Computed values

HgMnSe2O8 (C2/m) by r2SCAN+U → mean local plus induced spin moment per Mn atom 5 μB
Rb2MoI6O18 (R-3) by r2SCAN meta-GGA → mean local plus induced spin moment per Mo atom 2 μB
Sn2CrZr6 (P-62m) by r2SCAN meta-GGA → mean local plus induced spin moment per Cr atom 2.28 μB
FeMnMgO4 (P4122) by r2SCAN meta-GGA → mean local plus induced spin moment per Mn atom 3.88 μB, mean local plus induced spin moment per Fe atom 4.87 μB
perovskite CuSeO3 (Pnma) by r2SCAN meta-GGA → mean local plus induced spin moment per Cu atom 1 μB
Ti2CoGa2 (I41/amd) by r2SCAN meta-GGA → mean local plus induced spin moment per Ti atom 0.31 μB
ZnGdKSe3 (Cmcm) by r2SCAN+rVV10 → mean local plus induced spin moment per Gd atom 7 μB
IrInBa2O6 (Fm-3m) by r2SCAN meta-GGA → mean local plus induced spin moment per Ir atom 1.98 μB